Simulation summary

We ran HSE03 on Bi2FeAlO6 in C2/m (at 8 GPa) and found that its theoretical energy band gap is 0.00 eV.